First-principles data

HSE06-D3(BJ)//r2SCAN+rVV10 run on α-cristobalite SiO2(101) surface with 4.9 single silanol groups/nm², reaction O-SiH2(NMe2)* + NH3 → O-SiH2(NH2)* + HNMe2 (co-reactant's ligand exchange; following O-H* + SiH2(NMe2)2 → O-SiH2(NMe2)* + HNMe2; the grafted Si is bonded to one O of the surface), calculated in a cell of 1.63 square nanometers finished: computed gap of the thin slab with its surface states (before the step) = 6.14 eV, highest occupied level of the slab (before the step, relative to vacuum) = -7.10 eV, lowest unoccupied level of the slab (before the step, relative to vacuum) = -0.96 eV, computed gap of the thin slab with its surface states (after the step, with any gaseous product gone) = 6.95 eV, highest occupied level of the slab (after the step, with any gaseous product gone, relative to vacuum) = -8.05 eV, lowest unoccupied level of the slab (after the step, with any gaseous product gone, relative to vacuum) = -1.10 eV
optB86b-vdW on r2SCAN geometries run on Pd2Si (palladium silicide) [P-62m], Ta_i defect (remark: not checked against measurements) finished: solution energy (against bulk Ta) = 1.41 eV
r2SCAN run on Cu substituting Si at the coincidence heterointerface of B20-structure CoSi(001) with O-terminated α-quartz SiO2(0001), solute at an Si site, 1.2 Å from the interface plane, 1.54 nm² of interface per solute atom, matching 8:7 surface unit cells, rotated 0°, SiO2 at 2.9% and 1.8% strain (remark: not checked against measurements; an idealized interface, with no sites tried inside the SiO2; the partner has distorted; r2SCAN probably overstates its magnetism; the host has moments that may be an artifact; the interface was relaxed in a higher electronic state) finished: segregation energy from a substitutional site in bulk CoSi (negative if bound) = -0.81 eV
r2SCAN run on Te-doped BP (F-43m, 3.12% of P sites substituted, 1.3×10²¹ cm⁻³), without spin-orbit coupling, periodic arrangement of neutral dopant atoms, undoped bulk r2SCAN cell dimensions (remark: the same calculation in HSE06 missed its lab check) finished: Fermi level above the valence band edge = 1.662 eV, optical effective mass of the electrons = 0.416 m_e, unscreened plasma energy = 2.11 eV
r2SCAN run on a-InGaZnO (In:Ga:Zn = 4:2:3), O atom (bonded to 1 Ga and 2 Zn; 2.89 Å from the defect) at an O vacancy (charge 0; the missing O was bonded to 2 In and 1 Zn; nearest metals In at 1.8 Å, Zn at 2.0 Å, In at 2.1 Å, In at 3.5 Å and Ga at 3.5 Å) (remark: not checked against measurements; a learned potential made the glass; with the core hole its sign may differ) finished: initial-state O 1s binding-energy shift (relative to its element's mean in the defect-free film) = -0.36 eV, initial-state O 1s binding-energy shift (relative to the same atom without the defect) = 0.15 eV
r2SCAN+rVV10 run on glassy AlOF, ligand transfer F* + CCl4 → Cl* + CFCl3, which hands Cl to a top Al atom (originally bonded to 4 F and 2 O), simulation cell with a 1.39 nm² cross-section parallel to the surface (remark: this method missed its lab check on barriers; a higher saddle may lie on the way; includes a rearrangement after desorption; one site of one small amorphous model; the starting site has a lower form) finished: overall barrier (largest rise from any state to a later one, desorption included) = 1.11 eV
HSE06 run on B_C near the interface of SiO2 with the polar (0001) and (000-1) faces of 4H-SiC, 1.3 Å from the SiO2/4H-SiC(0001) interface (Si face, interface 1), on the SiC side, site bonded to 4 Si (remark: one site in one model; this method missed its lab check) finished: vertical level above valence band of 4H-SiC (charge 0 to -1) = 1.21 eV, relaxation energy after the vertical transition (charge 0 to -1) = 0.54 eV, vertical level above valence band of 4H-SiC (charge -1 to 0) = 0.24 eV, relaxation energy after the vertical transition (charge -1 to 0) = 0.43 eV, mass-weighted displacement ΔQ between the charge states (0/-1) = 1.2 amu^½ Å
harmonic transition-state theory on rev-vdW-DF2 run on the reaction Si2Cl6* → SiCl2SiCl3* + Cl* on Co/Si-terminated CoSi(100) precovered with 20.5 Co per nm², 1.17 nm² cell (remark: this method missed its lab check on clean surfaces' barriers; may be too fast, as any rise to the separated fragments isn't counted; further bonds break past the saddle) finished: log10 of the reaction probability per collision from the gas (300 °C) = 0.0
HSE06 on r2SCAN+rVV10 geometries run on wurtzite GaN with 16.7% Mg and 8.33% Ta on the cation sublattice, zero external stress, single Ga36Mg8Ta4N48 SQS cell, lowest-lying free (unconstrained) switching path found, 48-f.u. cell (remark: not checked against measurements) finished: switching barrier = 97.2 meV per formula unit
PBEsol run on In at the Σ9 (114)[1-10] symmetric tilt grain boundary in fcc Cu, one solute atom per 1.08 nm² (remark: only its sign in r2SCAN was checked against measurements) finished: Rice-Wang change in the work of separation per solute atom (negative if embrittling) (solute at its most stable site on either fracture surface) = -0.69 eV
r2SCAN on r2SCAN+rVV10 geometries run on β-Si3N4(0001) with 6.0 NH2 and 6.0 NH per nm², C atom (in C4H12N2Sb; bonded to 3 H and N; one of 4 alike) of the adsorbed product of the step N-H* + Sb(NMe2)3 → N-Sb(NMe2)2* + HNMe2, coverage 0.67 per nm² (remark: the product may have lower forms; less sure, as electrons probably drifted into a level that the hole pulls down) finished: Bader charge of C (with the core hole, counting its charge) = -0.75 e, adsorbate's gain of Bader electrons with the core hole (which overstates the charge transfer) = 0.11
r2SCAN+rVV10 run on MgSiO3 glass, one N2 molecule, guest in the most stable position of one cell, its centre 2.6 Å from the nearest atom of the empty glass, nearest guest–host pair N–Mg at 2.19 Å (remark: not checked against measurements; a learned potential made the glass; bonds of the glass change) finished: solution energy (from the free gas, negative if bound) = 0.25 eV, zero-point correction to the solution energy = 0.07 eV